At the ωB97M(2) with measured sublimation enthalpies level, the reaction Ni(tmeda)Cl2(g) + 4/21 O3(g) → Ni(s) + 6/7 tmeda(g) + 2/7 HCN(g) + 4/7 CO(g) + 2 HCl(g) (tmeda: tetramethylethylenediamine) (remark: the same calculation in ωB97M-V missed its lab check) shows a reaction enthalpy at 298 K of 0.92 eV. At the ωB97M-V with measured sublimation enthalpies level, the reaction Cu(acac)2(g) → Cu(s) + 3/2 Hacac(g) + 1/2 CH2CO(g) + 1/2 C2H2(g) + 1/2 CO(g) (Hacac: acetylacetone (enol), acac: acetylacetonate) (remark: this method missed its lab check) shows a reaction enthalpy at 298 K of 1.57 eV. At the ωB97M-V with measured sublimation enthalpies level, the reaction RhCp(CO)2(g) + 11/12 O3(g) → Rh(s) + 3/4 CpH(g) + 5/4 CO2(g) + 2 CO(g) + 1/4 H2O(g) (remark: this method missed its lab check) shows a reaction enthalpy at 298 K of -7.40 eV. At the CCSD(T) with measured sublimation enthalpies and rev-vdW-DF2's formation energy of the solid level, the reaction MoBr4(g) + 3 SiH4(g) → MoSi2(s) + SiBr4(g) + 6 H2(g) shows a reaction enthalpy at 298 K of -5.12 eV. At the CCSD(T) with measured sublimation enthalpies level, the reaction Pt(CH3)2(CO)2(g) + H2(g) → Pt(s) + 2 CO(g) + 2 CH4(g) shows a reaction enthalpy at 298 K of -1.43 eV. According to CCSD(T) with measured sublimation enthalpies and rev-vdW-DF2's formation energy of the solid, the reaction ScCp2Cl(g) + 10 SiHCl3(g) → ScSi(s) + 6 SiCl4(g) + 3 SiCl2(g) + 5 C2H2(g) + 9/2 H2(g) + HCl(g) has a reaction enthalpy at 298 K of 16.79 eV. According to ωB97M-V with measured sublimation enthalpies, the deposition reaction WCl$_6$ + 3 H$_2$ → W + 6 HCl (solid W, all other species gaseous) (remark: this method missed its lab check) has a reaction enthalpy at 298 K of -0.52 eV. At the ωB97M-V with measured sublimation enthalpies level, the reaction Ru(PhEt)(chd)(g) + O3(g) → Ru(s) + PhEt(g) + C6H6(g) + O2(g) + H2O(g) (PhEt: ethylbenzene, chd: 1,3-cyclohexadiene) (remark: this method missed its lab check) shows a reaction enthalpy at 298 K of -5.73 eV. According to CCSD(T) with measured sublimation enthalpies and rev-vdW-DF2's formation energy of the solid, TiF$_4$(g) + 2 Si$_2$Cl$_6$(g) + 6 H$_2$(g) → TiSi$_2$(s) + 2 SiF$_2$(g) + 12 HCl(g) has a reaction enthalpy at 298 K of 9.85 eV.